Simulation summary

[rev-vdW-DF2] the reaction (EtCp)* → cyclo[C(CHCH3)CHCHCHCH]* + H* on Ru(0001) (remark: not checked against measurements): reaction energy relative to isolated adsorbed species, without coadsorbate interactions = -0.63 eV
[r2SCAN+rVV10] AlN(0001) fully covered by NH₂ and NH₃ in a 3:1 ratio, one per top Al site, reaction N-H* + MoOF4 → N-MoOF3* + HF, 1.00 nm² cell (remark: not checked against measurements; other bonds change too; the polar slab has an unscreened field): energy change of reaction from isolated reactants to adsorbed products = -1.39 eV, reaction energy between isolated reactants and isolated products = -0.65 eV, gaseous product desorption energy = 0.74 eV
[rev-vdW-DF2//r2SCAN+rVV10] β-Si₃N₄(0001) surface with OH and NH densities of 6.0 and 6.0 nm⁻², respectively, reaction Ru(acac)2(CO)2 → Ru(acac)2(CO)* + CO (Ru(acac)2(CO)2 = bis(acetylacetonato)dicarbonylruthenium), 1.50 nm² cell (remark: not checked against measurements; the slab has a lower form): energy change of reaction from isolated reactants to adsorbed products = 0.52 eV, reaction energy between isolated reactants and isolated products = 0.70 eV, gaseous product desorption energy = 0.18 eV
[r2SCAN+rVV10//rev-vdW-DF2] AlF_ads + H_ads → Al_ads + HF_ads on the (321) surface of molybdenum (remark: this method puts whole depositions too far uphill): reaction energy relative to isolated adsorbed species, without coadsorbate interactions = 2.06 eV
[rev-vdW-DF2] the reaction CCHCH2CCCHCHC* → CHCHCCCH2CHC* + C* on Ir(111) (remark: not checked against measurements): reaction energy relative to isolated adsorbed species, without coadsorbate interactions = 0.31 eV
[ωB97M-V//r2SCAN+rVV10 with a CCSD(T) cluster correction] Ge(100)-(2×1), with one H on each dimer atom, reaction Ge-H* + GeH4 → Ge-GeH3* + H2, 1.28 nm² cell (remark: not checked against measurements; other bonds change too): energy change of reaction from isolated reactants to adsorbed products = -0.48 eV, reaction energy between isolated reactants and isolated products = -0.44 eV, gaseous product desorption energy = 0.04 eV
[optB88-vdW//r2SCAN+rVV10] bare Co(0001) slab, reaction Hacac → acac* + H* (by O-H scission; Hacac = acetylacetone (enol)), 0.84 nm² cell (remark: not checked against measurements): energy change of reaction from isolated reactants to adsorbed products = -1.44 eV
[RPBE//rev-vdW-DF2] surface step AlH(N(CH₃)₃)* → AlH* + N(CH₃)₃* on the Al/Co-terminated CoAl(110) surface (remark: this method puts whole depositions too far uphill): reaction energy relative to isolated adsorbed species, without coadsorbate interactions = 0.64 eV
[r2SCAN on r2SCAN+rVV10 geometries] Si₂N₂O with an amorphous structure, reaction Si-N + HBr → Si-Br + H-N of one molecule with one Si-N bond, mean over 3 typical bonds (remark: the same calculation in r2SCAN+rVV10 missed its lab check on reaction energies; a learned potential made the glass; many such bonds gave no path; at some sites the attacked bond doesn't fully break): reaction energy ΔE referenced to the isolated molecule and the bare glass, negative if favorable = 2.31 eV
[HSE06-D3(BJ)//r2SCAN+rVV10 with a ωB97M-V cluster correction] Si(100)-(2×1), with one H on each dimer atom, etch step (*Si)SiBr3 → *SiBr + SiBr2(g) (SiBr2 leaving; once the site has reacted with 2 HBr), 1.18 nm² cell (remark: not checked against measurements; may include the relief of strain in an etched pit): reaction energy (to the adsorbed products, before desorption) = 1.13 eV
[r2SCAN+rVV10//rev-vdW-DF2] loss of a C atom from CNH₂* to the Ni/Si-terminated NiSi(111) surface, leaving NH₂* + C* (remark: not checked against measurements; the surface itself rearranges): reaction energy relative to isolated adsorbed species, without coadsorbate interactions = -0.61 eV
[r2SCAN+rVV10] amorphous Al₂O₃ surface with 7.2 F atoms per nm², reaction MoOCl4 → MoOCl3* + Cl*, 1.11 nm² cell (remark: not checked against measurements; one patch of a glass that a learned potential made; the slab has a lower form): energy change of reaction from isolated reactants to adsorbed products = -1.21 eV